Simulation summary

[rev-vdW-DF2] NH2* on TaSi2(10-12) (Si-terminated) with 7.9 N per nm² pre-adsorbed, supercell area of 1.53 nm² (remark: this method missed its lab check on clean surfaces; the surface itself rearranges; the search may have missed a lower arrangement of the layer; may include a further rebuilding of the surface): formation energy relative to NH3(g) and H2(g) = -1.33 eV, adsorption energy penalty vs. the clean surface (positive = weaker binding) = -0.10 eV
[LAK with a full core hole on r²SCAN geometries] amorphous indium gallium oxide with an atomic In:Ga ratio of 3:1, random O atom, defect-free (remark: such values missed their lab check; a learned potential made the glass): max E_centroid across 64 sites for O K-edge XAS (528–548 eV, 1 eV broadening, calibrated on the measured ZnO peak) = 538.91 eV, 1σ(E_centroid) for O K-edge XAS over 64 sites = 0.25 eV, mean O K-edge absorption centroid energy of the 12 O atoms bonded to 2 In and 1 Ga (window 528–548 eV, broadening 1 eV, energy scale calibrated to the measured peak of ZnO) = 538.39 eV, mean O K-edge absorption centroid energy of the 6 O atoms bonded to 2 In and 2 Ga (window 528–548 eV, broadening 1 eV, energy scale calibrated to the measured peak of ZnO) = 538.48 eV, O K-edge XAS centroid (528–548 eV, 1 eV broadening, calibrated to the measured ZnO peak, averaged over the 11 O sites bonded to 3 In) = 538.21 eV, mean O K-edge absorption centroid energy of the 16 O atoms bonded to 3 In and 1 Ga (window 528–548 eV, broadening 1 eV, energy scale calibrated to the measured peak of ZnO) = 538.38 eV
[HSE] Ge3≡Ge• dangling bond near the SiO2/Ge(001) interface, distance from interface 2 into the Ge: 1.0 Å (remark: one site in one model; one charge is only metastable; this method failed its lab check on Si and SiC): vertical charge transition level above the Ge VBM (charge +1 → 0) = -0.09 eV, Franck-Condon shift in the final state of the +1 → 0 charge transition = 0.36 eV, mass-weighted displacement ΔQ between charge states +1 and 0 = 4.5 amu^½ Å
[r²SCAN+rVV10] a-GeSe2, reaction Ge-Se + HCl → Ge-Cl + H-Se of one molecule with one Ge-Se bond, at one typical 2.38 Å bond of the attacked GeSe4 unit, leaving Se shared by 2 Ge with a bond angle of 80°, molecule adjacent prior to reaction (remark: a learned potential made the glass): distance between the attacked Ge and the leaving Se = 2.38 Å, Ge–Cl distance (attacked atom to the molecule's Cl) = 3.97 Å, separation between the incoming molecule's Cl and the transferred H = 1.30 Å, distance between the leaving Se and the transferred H = 5.39 Å
[r²SCAN+rVV10] carbon-doped oxide (SiCOH) with one CH3 per Si (amorphous Si22C22O33H66 model), reaction Si-CH3 + HBr → Si-Br + CH4 of one molecule with one Si-CH3 bond, one 1.85 Å Si–C bond chosen for a low transition state, attacked Si bonded to 2 O and 2 C, leaving C bonded to 3 H and 1 Si at 111°, 111° and 113° to the bond, before the molecule arrives (remark: the glass is a bond-switching model): q_Bader(attacked Si) = 3.04 e, AIM charge on the departing carbon atom = -0.73 e
[r²SCAN on r²SCAN+rVV10 geometries] clean Ge(100)-p(2×2) with buckled dimers, surface Ge atom (bonded to 3 Ge, and to C of the adsorbate; 0.4 Å below the adsorbate-free surface's top heavy atom) beside reacted GaEt3 (split into C4H10Ga (on Ge) and C2H5 (on Ge)), θ = 0.78 nm⁻² (remark: other products may be lower): ground-state Bader charge of Ge = 0.40 e, Bader charge on core-ionised Ge, counting the hole's positive charge = 0.08 e
[HISS] a Ga vacancy near the interface of pseudomorphic Al0.5Ga0.5N on GaN(0001), 4.1 Å into the Al0.5Ga0.5N from interface 1, the Ga face, (0001), of GaN against Al0.5Ga0.5N, at a site bonded to 4 N, Fermi level at the VBM of GaN, against α-Ga (remark: one site in one model; the defect moves or rebonds away from this site; a hybrid's energy for a metal is a doubtful reference; not checked against measurements): E_form(q = +3) = 5.19 eV, E_form(q = +2) = 6.56 eV
[DD-PBE0 on HSE06 geometries] monoclinic hafnium(IV) oxide in P21/c, complex of a Zr substitutional on Hf and interstitial Cu, charge +2, spin 1/2, about C1 symmetry, nucleus: O with 1 Cu at 1.91 Å, 2 Hf at 2.15 to 2.18 Å and 1 Zr at 2.23 Å, 1.91 Å from the atom with the most spin: ¹⁷O Fermi contact term = -39.4 MHz, ¹⁷O anisotropic HFCC A_aniso (A∥ = A_iso + 2A_aniso) = -16.7 MHz, integrated spin magnetization in the atom's Voronoi volume = 0.093 electrons
[r²SCAN] amorphous In-Ga-Zn oxide (In:Ga:Zn = 2:3:1), Zn atom (bonded to 4 O; 2.16 Å from the defect) at an O vacancy (charge +2; the missing O was bonded to 2 Ga and 1 Zn; nearest metals Zn at 2.2 Å, In at 2.5 Å, Ga at 2.7 Å, Ga at 3.0 Å and Zn at 3.2 Å) (remark: such values missed their lab check; a learned potential made the glass): ⁶⁷Zn NQCC (C_Q) = 25.7 MHz, asymmetry η_Q of the quadrupole coupling tensor = 0.26
[r²SCAN on HSE06 geometries] rutile germanium(IV) oxide in P42/mnm, complex of an As substitutional on Ge and a N substitutional on O, charge +1, spin 1/2, about Cs symmetry, nucleus: O with 3 Ge at 1.87 to 1.92 Å, 2.68 Å from the atom with the most spin, mean of 2 alike (remark: in a test radical the isotropic part was over 25% off the all-electron value): ¹⁷O Fermi contact term = -1.92 MHz, ¹⁷O anisotropic HFCC A_aniso (A∥ = A_iso + 2A_aniso) = -3.08 MHz
[HSE] α-quartz silicon(IV) oxide in P3221, complex of a Ga substitutional on Si and interstitial K, charge +1, spin 1/2, about C1 symmetry, nucleus: Si with 4 O at 1.59 to 1.63 Å, 3.89 Å from the atom with the most spin (remark: HSE06, which gave the structure, may spread the hole too far; the isotropic part lacks core polarization): eigenvalue of A(²⁹Si) closest to zero = 0.78 MHz, ²⁹Si principal hyperfine coupling constant (intermediate in magnitude) = 2.19 MHz, largest-magnitude principal component of A(²⁹Si) = 2.33 MHz
[r²SCAN+rVV10 on r²SCAN geometries] interstitial Ru in amorphous TiSi2O6, charge q = 0, average of all cells (remark: not checked against measurements; a learned potential made the glass; an electronic state is unsure; charge or spin leaves the guest in some cells; a saddle is unconfirmed; a lower path may be missing): diffusion barrier for 10 Å of travel starting at the global-minimum site = 1.59 eV
[CCSD(T)//ωB97X-D3(BJ)] gaseous FeCl2(CO)2, name: dicarbonyldichloroiron (remark: not checked against measurements; a ground state's spin is unsure): IE_ad = 8.89 eV
[r²SCAN-D4/SMD//B3LYP-D4] the aqueous cleavage of the Ge-H bond of GeH2(SiH3)-H (a cluster model of SiGe) by OH⁻ with N(CH3)4⁺, 3 further explicit waters, etchant at 1 mol/L, its parts already together, direct path with no adduct (remark: this method missed its lab check; rough, as its top isn't a saddle; ωB97M-V's barriers for Ge and SiGe are far above those from measured etch rates): maximum Gibbs energy rise from the reactants or any minimum to a later transition state at 25 °C = 121.9 kJ mol⁻¹, decadic logarithm of the Eyring–Polanyi rate per bond in s⁻¹ at 25 °C with the pre-formed etchant complex at 1 mol dm⁻³ = -8.6
[RPBE//r²SCAN+rVV10] otherwise clean Ge(001)-2×1 with one Ga atom as the first atom's dimer partner, reaction Cl* + H* → HCl(g) (recombinative desorption) at neighbouring atoms of two dimers in one row (Ge-Cl and Ge-H), 2.56 nm² supercell (remark: r2SCAN+rVV10 missed its lab check on barriers; the saddle may be that of another motion): activation energy barrier (E_a) = 1.56 eV, ΔE‡_rev (adsorbed products) = 0.05 eV
[rev-vdW-DF2] elementary step RhCl(PF3)2* → RhCl(PF3)* + PF3* on Rh(211) at an O precoverage of 7.9 nm⁻², supercell area of 1.78 nm² (remark: this method missed its lab check on clean surfaces' barriers; the surface itself rearranges; the layer rearranges into a higher form than its reference, and a lower one may exist; it may split as it lands; the barrier may be far too high, as the path may not begin at the reactant's lowest pose): E_a from the adsorbed reactant = 0.42 eV